DFT results

La$_{4}$Si$_{2}$O$_{7}$S$_{3}$ in I4$_{1}$/amd
functional: r2SCAN
n(O 2p) per atom summed over filled states: 5.0
barycentre of the filled part of the O 2p band referenced to the valence band edge E$_{v}$: -4.06 eV
n(S 3p) per atom summed over filled states: 4.7
barycentre of the filled part of the S 3p band referenced to the valence band edge E$_{v}$: -1.28 eV

Sm2Ru3Sn5 in I-43m
functional: r2SCAN
n(Sn 5p) per atom summed over filled states: 2.5
Sn 5p-band center vs. E$_{F}$ (occupied states): -2.71 eV

Sr$_{2}$Pd$_{3}$AgSn$_{4}$ in P-4m2
functional: r2SCAN
n(Sn 5p) per atom summed over filled states: 3.0
Sn 5p-band center vs. E$_{F}$ (occupied states): -2.63 eV

PrRhGe$_{3}$ in I4mm
functional: r2SCAN
n(Ge 4p) per atom summed over filled states: 2.6
Ge 4p-band center vs. E$_{F}$ (occupied states): -3.63 eV

C$_{14}$H$_{8}$CuF$_{4}$O$_{5}$ in P-1
functional: r²SCAN+rVV10
n(O 2p) per atom summed over filled states: 4.8
barycentre of the filled part of the O 2p band referenced to the valence band edge E$_{v}$: -4.31 eV
n(F 2p) per atom summed over filled states: 5.3
barycentre of the filled part of the F 2p band referenced to the valence band edge E$_{v}$: -5.95 eV

SrAgF$_{6}$ in R-3m
functional: r2SCAN
n(Ag 4d) per atom summed over filled states: 8.6
Ag 4d-band center vs. E$_{F}$ (occupied states): -5.19 eV
n(F 2p) per atom summed over filled states: 5.6
F 2p-band center vs. E$_{F}$ (occupied states): -2.94 eV

TiPt in P2$_{1}$/m
functional: r2SCAN
n(Ti 3d) per atom summed over filled states: 2.9
Ti 3d-band center vs. E$_{F}$ (occupied states): -2.24 eV
n(Pt 5d) per atom summed over filled states: 8.9
Pt 5d-band center vs. E$_{F}$ (occupied states): -4.17 eV

Yb$_{5}$Ni$_{4}$Sn$_{10}$ in P4/mbm
functional: r2SCAN
n(Sn 5s) per atom summed over filled states: 1.3
Sn 5s-band center vs. E$_{F}$ (occupied states): -7.54 eV
n(Sn 5p) per atom summed over filled states: 2.7
Sn 5p-band center vs. E$_{F}$ (occupied states): -2.93 eV

TiPd$_{3}$Pt$_{6}$ in P2$_{1}$/m
functional: r2SCAN
n(Ti 3d) per atom summed over filled states: 2.7
Ti 3d-band center vs. E$_{F}$ (occupied states): -3.12 eV
n(Pd 4d) per atom summed over filled states: 9.3
Pd 4d-band center vs. E$_{F}$ (occupied states): -2.62 eV
n(Pt 5d) per atom summed over filled states: 8.9
Pt 5d-band center vs. E$_{F}$ (occupied states): -3.47 eV

Ba$_{2}$Pt$_{4}$AuGe$_{3}$ in P-4m2
functional: r2SCAN
n(Ge 4s) per atom summed over filled states: 1.6
Ge 4s-band center vs. E$_{F}$ (occupied states): -8.80 eV
n(Ge 4p) per atom summed over filled states: 3.0
Ge 4p-band center vs. E$_{F}$ (occupied states): -3.57 eV

La3Ge5 in P-62c
functional: r2SCAN
n(Ge 4p) per atom summed over filled states: 2.7
Ge 4p-band center vs. E$_{F}$ (occupied states): -2.72 eV

Sr$_{2}$Ag$_{3}$Zn$_{4}$Al in P-4m2
functional: r2SCAN
n(Ag 4d) per atom summed over filled states: 9.9
Ag 4d-band center vs. E$_{F}$ (occupied states): -5.20 eV
n(Zn 3d) per atom summed over filled states: 10
Zn 3d-band center vs. E$_{F}$ (occupied states): -7.48 eV
n(Al 3p) per atom summed over filled states: 3.2
Al 3p-band center vs. E$_{F}$ (occupied states): -2.34 eV

CaCu$_{3}$Ga$_{2}$ in P6/mmm
functional: r2SCAN
n(Cu 3d) per atom summed over filled states: 9.7
Cu 3d-band center vs. E$_{F}$ (occupied states): -3.39 eV
n(Ga 4s) per atom summed over filled states: 1.3
Ga 4s-band center vs. E$_{F}$ (occupied states): -6.86 eV
n(Ga 4p) per atom summed over filled states: 2.8
Ga 4p-band center vs. E$_{F}$ (occupied states): -3.38 eV

Y$_{6}$AgIn$_{3}$ in P2$_{1}$/m
functional: r2SCAN
n(Y 4d) per atom summed over filled states: 2.1
Y 4d-band center vs. E$_{F}$ (occupied states): -1.53 eV
n(Ag 4d) per atom summed over filled states: 9.7
Ag 4d-band center vs. E$_{F}$ (occupied states): -5.08 eV
n(In 5s) per atom summed over filled states: 1.2
In 5s-band center vs. E$_{F}$ (occupied states): -5.74 eV

La$_{3}$Ir$_{2}$Pd$_{2}$Ge$_{4}$ in Immm
functional: r2SCAN
n(La 5d) per atom summed over filled states: 2.0
La 5d-band center vs. E$_{F}$ (occupied states): -2.63 eV
n(La 4f) per atom summed over filled states: 0.2
La 4f-band center vs. E$_{F}$ (occupied states): -1.93 eV
n(Ir 5d) per atom summed over filled states: 8.0
Ir 5d-band center vs. E$_{F}$ (occupied states): -3.20 eV

Ni14CuZn in Amm2
functional: r2SCAN
n(Ni 3d) per atom summed over filled states: 8.8
Ni 3d-band center vs. E$_{F}$ (occupied states): -2.23 eV
n(Cu 3d) per atom summed over filled states: 9.8
Cu 3d-band center vs. E$_{F}$ (occupied states): -3.13 eV
n(Zn 3d) per atom summed over filled states: 10
Zn 3d-band center vs. E$_{F}$ (occupied states): -7.51 eV

NiIr2 in Cmcm
functional: r2SCAN
n(Ni 3d) per atom summed over filled states: 8.8
Ni 3d-band center vs. E$_{F}$ (occupied states): -2.10 eV
n(Ir 5d) per atom summed over filled states: 7.9
Ir 5d-band center vs. E$_{F}$ (occupied states): -4.09 eV

Hf$_{4}$AlSn in I422
functional: r2SCAN
n(Sn 5p) per atom summed over filled states: 3.0
Sn 5p-band center vs. E$_{F}$ (occupied states): -3.14 eV

VCoRhZn in P4mm
functional: r2SCAN
n(Zn 3d) per atom summed over filled states: 10
Zn 3d-band center vs. E$_{F}$ (occupied states): -7.31 eV

GdH$_{3}$ in P-3c1
functional: r2SCAN
n(Gd 5d) per atom summed over filled states: 1.9
barycentre of the filled part of the Gd 5d band referenced to the valence band edge E$_{v}$: -3.40 eV
n(Gd 4f) per atom summed over filled states: 7.1
barycentre of the filled part of the Gd 4f band referenced to the valence band edge E$_{v}$: -4.67 eV
n(H 1s) per atom summed over filled states: 1.2
barycentre of the filled part of the H 1s band referenced to the valence band edge E$_{v}$: -3.61 eV

La2Ag12Al5 in R-3m
functional: r2SCAN
n(Al 3p) per atom summed over filled states: 2.5
Al 3p-band center vs. E$_{F}$ (occupied states): -3.38 eV

silver subfluoride (Ag$_{2}$F) in P-3m1
functional: r2SCAN
n(Ag 4d) per atom summed over filled states: 9.9
Ag 4d-band center vs. E$_{F}$ (occupied states): -3.91 eV
n(F 2p) per atom summed over filled states: 5.7
F 2p-band center vs. E$_{F}$ (occupied states): -5.01 eV

Mg7In12Ga in R-3
functional: r2SCAN
n(Ga 4p) per atom summed over filled states: 2.6
Ga 4p-band center vs. E$_{F}$ (occupied states): -2.92 eV

Rh2VGe in I4/mmm
functional: r2SCAN
n(Ge 4p) per atom summed over filled states: 2.9
Ge 4p-band center vs. E$_{F}$ (occupied states): -4.52 eV